First-principles data

Calculations on an O atom (neighbours Zn at 1.91 Å (which has 4 O), Zn at 1.99 Å (4 O), Zn at 2.02 Å (5 O), Zn at 2.03 Å (4 O); 3.3 Å from the defect) at an O vacancy (charge 0; the missing O was bonded to 2 Ga and 1 Zn; nearest metals Ga at 1.3 Å, Ga at 1.5 Å, Zn at 2.6 Å, Zn at 3.1 Å and Zn at 3.1 Å) in amorphous Ga-Zn-O with Ga:Zn = 1:5 with r2SCAN meta-GGA (remark: such values missed their lab check; a learned potential made the glass) yield a ¹⁷O QCC (C_Q) of -1.77 MHz and an EFG asymmetry parameter η of 0.79.